{"formula": "ZrW4O12 (zirconium tungsten oxide)", "sg": "I4/mmm, No. 139", "case": "(301) facet, top layer O, then a half-occupied layer of W and 2 O", "xc": "r2SCAN", "outward shift δz of outer O atoms with respect to mid-slab [Å]": 0.64}
{"formula": "BaYAgSe3 (barium yttrium silver selenide)", "sg": "Cmcm, No. 63", "case": "(001) facet, top layer a half-occupied layer of BaAgSe, then Se", "xc": "r2SCAN+rVV10", "outward shift δz of outer Ba atoms with respect to mid-slab [Å]": -0.52, "outward shift δz of outer Se atoms with respect to mid-slab [Å]": 0.16, "outward shift δz of outer Ag atoms with respect to mid-slab [Å]": -0.18}